Formula & Symmetry & System & Theory & Remark & Result & measured \\
\hline
Au$_{2}$ScCrS$_{4}$ & C2/c, no. 15 & - & a study of an altermagnet's splitting in HSE06 (with r²SCAN's k-mesh correction) & from a coarse k-mesh & mean altermagnetic spin-splitting energy calculated with the HSE06 hybrid functional 0.027 eV & - \\
ZnVN2 & Pna21 & double counting: fixed, bands: pbesol, kelvin: 600 & PBEsol+DMFT at 600 K with a fixed double counting, paramagnetic & - & E$_g$ (DMFT, paramagnetic) 0.0 eV; DMFT mass renormalization 1.90; electronic specific heat coefficient γ per formula unit from dynamical mean-field theory 25.2 mJ/(mol K²); maximum persistent local magnetic moment along one axis in the paramagnetic state (DMFT) 0.70 μB; largest DMFT instantaneous on-site magnetic moment (z component) 1.74 μB & - \\
Fe3Rh5Si2 & R-3m & double counting: fixed, bands: r2scan, kelvin: 600 & r²SCAN+DMFT at 600 K with a fixed double counting & - & minimum of the magnetic-ion character at the VBM and at the CBM (DMFT, 0 if gapless or if the gap is set by a wide band) 0.00 %; mean long-time local moment on iron in dynamical mean-field theory 2.80 μB & - \\
orthorhombic Nb$_4$SiC$_2$ & Cmcm, orthorhombic & - & DFT (r2SCAN) & - & bulk modulus B 239 GPa & - \\
hexagonal Zn$_4$CuY & P-6m2, hexagonal & - & the RPA on the bulk modulus (on r²SCAN's orbitals) & - & bulk modulus K calculated within the RPA 93 GPa & - \\
monoclinic ZnLa$_2$SrO$_5$ & P2$_1$/c, monoclinic & - & DFT (r2SCAN) & - & average volume per atom 15 Å3/atom & - \\
CuGa2AsSe2 & I-4m2 & (001) surface & DFT (r2SCAN) & - & surface energy per unit area 0.3 J/m^2 & - \\
cubic Al$_4$Ni$_3$Co & Im-3m, cubic & - & DFT (r2SCAN) & - & D$_{calc}$ 6.07 g/cm^3; energy relative to competing phases -2 meV per atom; cohesive energy 4.78 eV per atom; N(E$_F$) 0.37 per eV per atom & - \\
orthorhombic GaAuBaO$_4$ & Pnna, orthorhombic & - & DFT (r2SCAN) & - & net magnetic moment μ 0.0 μ_B/atom & - \\
trigonal CrPdTe$_2$ & P-3m1, trigonal & - & DFT (r2SCAN) & - & G 20 GPa; Young's modulus (Y) 54 GPa & - \\
Na2Mg3Pb2 & C2/m & (001) surface & DFT (r2SCAN) & - & work function 2.3 eV & - \\
trigonal MnCr$_2$ & P-3m1, trigonal & (21-30)-oriented surface & r²SCAN+rVV10 & - & work function 4.4 eV & - \\
SrFe4O7 & C2/c & - & r²SCAN+U & - & D$_{calc}$ 3.94 g/cm^3; energy relative to competing phases 32 meV per atom & - \\
monoclinic Cu$_2$NiGeP$_4$ & P2$_1$, monoclinic & - & r²SCAN+rVV10 & - & D$_{calc}$ 5.11 g/cm^3; energy relative to competing phases 68 meV per atom; N(E$_F$) 0.26 per eV per atom & - \\
monoclinic AlPO$_4$ & Pm, monoclinic & - & DFT (r2SCAN) & - & net magnetic moment μ 0.0 μ_B/atom & - \\
Hg3P2 & R-3m & - & hybrid DFT (HSE06) & - & calculated bandgap 1.8 eV & - \\
monoclinic MnCaSrGeO$_6$ & Pc, monoclinic & - & hybrid DFT (HSE06) & - & calculated bandgap 1.9 eV & - \\
monoclinic VNb$_4$Te$_4$ & Cm, monoclinic & - & DFT (r2SCAN) & - & bulk modulus B 54 GPa & - \\
tetragonal AuPd$_2$V & I4/mmm, tetragonal & - & DFT (r2SCAN) & - & maximum magnetic moment on an individual atom 2.01 μB; saturation magnetisation μ_0M_s 0.00 T; magnitude of the spin polarization at the Fermi level 0.00 %; lowest energy among non-FM spin configurations, referenced to FM -80 meV per magnetic atom & - \\
orthorhombic CoBaN & Pnma, orthorhombic & - & DFT (r2SCAN) & - & average volume per atom 21 Å3/atom & - \\
monoclinic Sc$_3$MgGeN$_5$ & Pm, monoclinic & - & DFT (r2SCAN) & - & formation energy -1.3 eV per atom & - \\
monoclinic Fe$_2$AgNaS$_4$ & Pc, monoclinic & - & DFT (r2SCAN) & - & bulk modulus B 51 GPa & - \\
monoclinic Zr$_2$InSiN$_5$ & Cm, monoclinic & - & DFT (r2SCAN) & - & calculated direct band gap 2.20 eV & - \\
tetragonal Sc$_2$Ba$_3$P$_4$ & I4$_1$/acd, tetragonal & - & DFT (r2SCAN) & - & calculated bandgap 1.2 eV & - \\
Nb3V2Te4 & Cm & double counting: fixed, bands: r2scan, kelvin: 600 & r²SCAN+DMFT at 600 K with a fixed double counting & - & minimum of the magnetic-ion character at the VBM and at the CBM (DMFT, 0 if gapless or if the gap is set by a wide band) 0.00 % & - \\
V2Mn3Al & P-3m1 & - & DFT (r2SCAN) & - & G 85 GPa; Young's modulus (Y) 197 GPa & - \\
triclinic GeAs$_2$Se$_5$ & P1, triclinic & - & r²SCAN+rVV10 & - & formation energy -0.2 eV per atom & - \\
monoclinic SnFeAs & P2$_1$/m, monoclinic & - & r²SCAN+rVV10 & - & net magnetic moment μ 0.0 μ_B/atom & - \\
trigonal HfGaN$_2$ & P-3m1, trigonal & - & DFT (r2SCAN) & - & D$_{calc}$ 8.18 g/cm^3; energy relative to competing phases 206 meV per atom; cohesive energy 5.80 eV per atom & - \\
orthorhombic MnRe & Pmc2$_1$, orthorhombic & - & DFT (r2SCAN) & - & maximum magnetic moment on an individual atom 3.44 μB; saturation magnetisation μ_0M_s 0.00 T; magnitude of the spin polarization at the Fermi level 0.00 %; lowest energy among non-FM spin configurations, referenced to FM -136 meV per magnetic atom & - \\
luzonite Cu$_3$AsS$_4$ & - & - & DFT (r2SCAN) & - & formation energy -0.3 eV per atom & Cu3AsS4 (enargite, Pmn21): formation enthalpy = -179 kJ/mol, or -0.2319 eV/atom (298.15 K) \\
SrNdMnRuO6 & P21 & - & r²SCAN+U & 4f moments left out & net magnetic moment μ 0.2 μ_B/atom & - \\